Simulation summary

## GaAs grown at 600 °C with anion share 0.4, incorporating 40% GaP and 10^17.9 beryllium atoms per cm³
Our DFT code (r2SCAN) results
remark: an upper limit
log10 of the compensating charge concentration in cm⁻³: 12

## intermetallic MgCu(1 1 0) slab [Pm3̄m]
PET-MAD results
transition-state energy for NH₃ dissociation (MLIP energies and geometries): 0.55 eV
machine learning force field (MLFF) energy of nondissociative NH₃ adsorption at MLFF-relaxed geometries: -0.74 eV
E_ads(dissociated NH₃, adjacent fragments, MLIP//MLIP): -1.19 eV

## RaCuSi [P213], (210) surface
r2SCAN results
work function: 2.8 eV

## CaAgSF [Ibam]
r2SCAN results
calculated density: 4.78 g/cm^3
energy relative to competing phases: 21 meV/atom
cohesion energy: 4.42 eV atom⁻¹

## Zr12P13Se11 [Pmm2]
r2SCAN+rVV10 results
net spin moment: 0.0 Bohr magnetons per atom

## YNbN2 [R-3m]
PET-OMat, on slabs that it relaxed and DFT didn't results
weighted surface energy of the Wulff shape (slabs relaxed by MLIP only): 0.90 J m⁻²
A_hkl/A_total of the dominant {hkl} form in the Wulff construction (MLIP-only slab relaxation): 100 %
equilibrium morphology flatness (slabs optimized with a machine-learning force field alone): 1
equilibrium crystal shape (ECS) elongation from MLIP-only slab relaxations: 1.01
sphericity of the equilibrium crystal shape (MLIP-only slab relaxation): 0.81

## RhSbF₈(0 0 1) slab [C2/m]
r2SCAN+rVV10 results
E_vac − E_VBM: 8.9 eV

## Cu2Ga [P-62m]
r2SCAN results
net spin moment: 0.0 Bohr magnetons per atom

## α-zirconium phosphite
r2SCAN results
theoretical Eg^dir: 5.08 eV

## Mg2Ti2C [P-3m1]
r2SCAN results
net spin moment: 0.0 Bohr magnetons per atom

## intermetallic Ti₂MoPb₂ [P4/mmm]
r2SCAN results
net spin moment: 0.0 Bohr magnetons per atom

## C impurity in Al₃₂In₄N₃₆
VASP (PBE+U) results
defect energy level relative to the valence band maximum: 1.570 eV
hole capture barrier: 0.608 eV
log10(cp): -10.5 cm³/s
peak temperature in the DLTS spectrum: 827 K

## pyrochlore Lu₂Pt₂O₇
r2SCAN results
theoretical Eg^dir: 2.45 eV

## KLaPt4 [F-43m], (100) surface
r2SCAN+rVV10 results
γ_surf: 1.3 J m⁻²

## stannic sulfide (SnS₂) [Fd3̄m]
r2SCAN+rVV10 results
net spin moment: 0.0 Bohr magnetons per atom

## intermetallic LiPt₂Al(1 1 1) slab [Fm3̄m]
PBE results
work function: 3.5 eV

## NaRa3SbO6 [R-3c]
r2SCAN results
net spin moment: 0.0 Bohr magnetons per atom

## potassium lithium beryllium sulfide (KLiBeS₂) [I4̄m2]
r2SCAN results
ΔEf: -1.3 eV atom⁻¹

## Cs₃BN₂(1 0 0) slab [I4/mmm]
r2SCAN+rVV10 results
E_vac − E_VBM: 1.3 eV

## dipotassium tetrafluorozincate (K₂ZnF₄) [I4/mmm]
r2SCAN results
calculated density: 3.41 g/cm^3
energy relative to competing phases: -5 meV/atom
cohesion energy: 3.83 eV atom⁻¹

## CuI with 10% CuBr, doped with 10^18 cm⁻³ S, grown at 250 °C with anion share 1
VASP (PBEsol with hybrid band edges) results
log₁₀ of the free-hole density nh in cm⁻³: 19.04
acceptor level EA: 0.354 eV
log10 of the compensating charge concentration in cm⁻³: 17.83
log10 concentration at the solubility limit (at./cm³): 18.44
supersaturation Δμ: -0.0235 eV

## thorium nickel iodide (Th₃Ni₄I) [P6̄m2]
r2SCAN+rVV10 results
ΔEf: -0.5 eV atom⁻¹

## LaNdAl4 [P6/mmm], interstitial H
r2SCAN results
remark: 4f moments left out
binding energy for single-H insertion: 0.53 eV
ΔV_rel(H_i): 5.3 Å3
M_tot(host cell + one H atom) − M_tot(host cell): 0.00 μ_B

## PdTlPb [Fmmm], (113) surface
r2SCAN results
work function: 4.0 eV

## Rh₆AgGe₃Sb [P6̄m2]
r2SCAN results
theoretical energy gap: 0.0 eV

## Cs₉Sb₂I₃ [P3̄m1]
r2SCAN+rVV10 results
atomic volume: 69 Å^3/atom

## AcAl11GeO17N2 [Cmc21]
r2SCAN results
theoretical Eg^dir: 4.84 eV

## indium orthoarsenate (InAsO₄) [Pnma]
r2SCAN results
theoretical Eg^dir: 3.03 eV

## thallium gallium sulfide (Tl₃GaS₃) [P1̄]
optB86b-vdW results
atomic volume: 26 Å^3/atom

## HfO2: the (−111) surface of monoclinic HfO2 with 2 F and 1 H added, structure a11802
r2SCAN results
energy relative to the initial configuration: -0.50 eV

## CsLi2Sb [P63/mmc]
r2SCAN results
atomic volume: 33 Å^3/atom

## alpha-BaZn₂As₂
HSE06 results
theoretical Eg^dir: 0.73 eV